We ran ωB97M-V/C-PCM//B3LYP-D4 on the aqueous oxidation of the Si-P bond of SiH2(OH)-PH2 (a cluster model of phosphorus-doped silicon) by peracetic acid (3 further explicit waters, etchant at 1 mol/L, a second alternative to the lowest path found, multistep oxidation) (remark: this method missed its lab check) and found that its free energy of activation ΔG_act (25 °C, max. rise from reactants or any prior minimum) is 105.6 kJ/mol.
When vacancy-assisted Mn migration in zirconium(IV) carbide (ZrC) (space group Fm-3m, No. 225) (at a Zr lattice site with a paired Zr vacancy, rich limits bounded by the pure elements or by spontaneously forming vacancies, no competing compounds included) is calculated with optB86b-vdW on r²SCAN geometries (remark: the same calculation in r2SCAN missed its lab check; a lower path may be missing; diffusion in real samples may be far faster), the Ea for diffusion, equilibrium cv, Zr-rich is 10.98 eV and the Ea for diffusion, equilibrium cv, C-rich is 9.79 eV.
When a wurtzite AlN(0001) thin film sandwiched between NiAl(110) electrodes under short-circuit conditions (8 cation planes thick, CsCl-type NiAl strained to fit the film, abrupt single-domain model, polarized from bottom to top, with one N moved from the film's outermost layer into the electrode at the bottom interface, one per 42 Å², neutral cell) is calculated with LDA on r²SCAN+rVV10 geometries (remark: not checked against measurements; the electrode is strained by up to 6.0%; an electrode reconstructed), the E(N moved into electrode) − E(N on its original site) is 3.77 eV.
We ran r²SCAN on the recoil ejection of F from the surface of initially bare Al(100), then modified (added F: 12.6 per nm²) (kick along the outward normal to the F atom, which has 2 F-Al bonds to the surface and is outermost, 1.27 nm² cell at 0 K) and found that its average F-Al bond length to the surface before the kick is 1.82 Å, its QTAIM charge of the kicked F atom prior to the kick is -0.85 e and its mean Bader charge on the bonded Al neighbors before the kick is 2.56 e.
When diffusion of the pair of substitutional Si and a vacancy on Al sites along the Σ5 (210)[001] symmetric tilt grain boundary in L12 Al3Sc is calculated with r²SCAN (remark: not checked against measurements), the segregation energy of the defect from the Al3Sc lattice interior (negative = trapped at the boundary) is -1.30 eV.
We ran ωB97X-D3(BJ) on gaseous CoEt(CO)4⁺ (doublet, cation of: tetracarbonyl(ethyl)cobalt) and found that its Hirshfeld charge of the cobalt atom is 0.12 e, its charge on the ethyl moiety from Hirshfeld population analysis is 0.08 e, its minimum Hirshfeld fragment charge of one carbonyl ligand is 0.19 e, its maximum Hirshfeld partial charge among the CO ligands is 0.21 e, its Hirshfeld ρs(Co) is 1.05 and its Hirshfeld ρ_spin(C₂H₅) is -0.11.
We ran ωB97X-D3(BJ) on the saddle point for the gas-phase NbF5 + CH3SH → Nb(CH3S)F4 + HF protonolysis reaction (reaction path with spin multiplicity 1) and found that its Nb-F distance (breaking bond) is 2.17 Å, its Mayer bond order for the Nb-F bond being cleaved is 0.41, its H-S distance (breaking bond) is 1.65 Å, its Mayer bond order for the H-S bond being cleaved is 0.46, its r(Nb–S) for the bond being formed is 2.53 Å and its Mayer's bond order for the nascent niobium-sulfur bond is 0.80.
When an In atom (bonded to 5 O at 2.12 to 2.22 Å) in amorphous indium gallium oxide with an atomic In:Ga ratio of 1:1 (defect-free quenched configuration #5) is calculated with LAK on r²SCAN geometries (remark: such values missed their lab check, which had only other elements; a learned potential made the glass), the ¹¹⁵In NQCC (C_Q) is 200 MHz.
When the reaction Zn-O + H2 → Zn-H + H-O of one molecule with one Zn-O bond in amorphous Zn2SiO4 (at one 2.07 Å bond picked as typical, with the attacked Zn bonded to 5 O, and the leaving O to 1 Si and 3 Zn at angles of 96°, 117° and 121° to the bond) is calculated with r²SCAN+rVV10 (remark: not checked against measurements; a learned potential made the glass; the search is unsure in glasses with a metal), the energy of the pre-reaction complex relative to the gas-phase molecule and the bare glass is 0.78 eV.
When an O atom (of a hydroxyl; neighbours Ga at 1.96 Å (which has 5 O), Ga at 1.97 Å (5 O); H at 1.005 Å; 1.01 Å from the defect) at interstitial H (charge +1; as a hydroxyl; nearest metals Ga at 2.3 Å, Ga at 2.4 Å, Ga at 2.5 Å, Ga at 2.6 Å and Ga at 3.4 Å) in amorphous gallium zinc oxide with an atomic Ga:Zn ratio of 5:1 (spectral broadening 1 eV, measured ZnO peak used as the energy calibration standard) is calculated with r²SCAN with half a core hole (remark: not checked against measurements; a learned potential made the glass; includes a lasting rearrangement of the glass), the O K-edge XANES peak height (absolute cross section, peak 1 of 3) is 0.94 Mb, the O K-edge absorption cross section at the 2nd of 3 peaks is 1.04 Mb and the photoabsorption cross-section σ at the 3rd of 3 O K-edge peaks is 1.13 Mb.
We ran r²SCAN-D4//ωB97X-D3(BJ) on the product complex for the gas-phase ligand-exchange reaction HfI4 + Zn(C2H5)2 → Hf(C2H5)I3 + Zn(C2H5)I (singlet spin state) (remark: not checked against measurements) and found that its ΔH_298 with respect to the isolated reactants is -52.4 kJ/mol.
We ran r²SCAN on polar orthorhombic (Pca21) Hf0.5Zr0.5O2 with Ba on 3.12% of the cation sites and compensating vacancies on 1.56% of the O sites (uniform switching with polar-spacer interchange, (001) film, ε_biax = -2%, one quasirandom Zr16Hf15BaO63 cell) (remark: the same calculation in r2SCAN+rVV10 missed its lab check; real films switch at far lower fields) and found that its forward intrinsic coercive field (maximum-slope estimate from the switching path) is 13.6 MV/cm and its theoretical intrinsic coercivity from the steepest slope of the polarization-reversal path, backward is 10.9 MV/cm.
We ran r²SCAN on HSE06 geometries on the La(Zr)–La(Hf) pair in ordered Hf0.5Zr0.5O2 (space group Pc, No. 7) (polar orthorhombic phase, Hf and Zr in alternate (001) planes, charge -1, spin 1/2, about C1 symmetry, nucleus: La with 8 O at 2.21 to 3.02 Å, part of the defect, 4.71 Å from the atom with the most spin) (remark: this charge is never the stable one; the defect's images may have set the spin's place; the isotropic part lacks core polarization) and found that its isotropic part of the ¹³⁹La hyperfine tensor is 37.6 MHz and its anisotropic HF constant b of ¹³⁹La (defined by A∥ = a + 2b) is 17.3 MHz.
We ran harmonic transition-state theory on r²SCAN+rVV10//rev-vdW-DF2 on the reaction Ni(tmeda)Cl2* → Ni(CH3N(CH2)CH2CH2N(CH3)CH3)Cl2* + H* on Ni/Si-terminated NiSi(111) precovered with 5.2 Cl per nm² (1.54 nm² cell, tmeda: tetramethylethylenediamine) (remark: the same calculation in rev-vdW-DF2 missed its lab check on clean surfaces' barriers; the layer rearranges into a higher form than its reference, and a lower one may exist; the search may have missed a lower arrangement of the layer; may be too fast, as any rise to the separated fragments isn't counted; may be bound too weakly, as this method favours another spin) and found that its decadic logarithm of the forward rate coefficient in s⁻¹ at 200 °C is -8.2, its decadic logarithm of the forward rate coefficient in s⁻¹ at 300 °C is -4.6, its decadic logarithm of the forward rate coefficient in s⁻¹ at 400 °C is -2.1 and its log10 of the unblocked reaction probability per gas-surface encounter at 300 °C (no blocking by the layer) is -15.3.
When wz-ZnO with a cation-site Ca concentration of 25% ((0001) film with εxx = εyy = +3% in the film plane, one Zn36Ca12O48 SQS supercell, all dipoles reversed together via the layered hexagonal structure) is calculated with DFT-LDA (remark: the same calculation in r2SCAN+rVV10 missed its lab check; real films switch at far lower fields), the forward intrinsic coercive field (maximum-slope estimate from the switching path) is 12.0 MV/cm and the theoretical intrinsic coercivity from the steepest slope of the polarization-reversal path, backward is 11.6 MV/cm.
When Al5 adsorbed on single-layer 1T-SnS2 (unreacted with the surface) is calculated with rev-vdW-DF2 (remark: the same calculation in r2SCAN+rVV10 missed its lab check; a larger cell may hold a lower, longer shape; rests on an intact structure that is metastable against reacting with the surface), the energy change on going from the flat-lying to the heaped or upright form is -0.24 eV.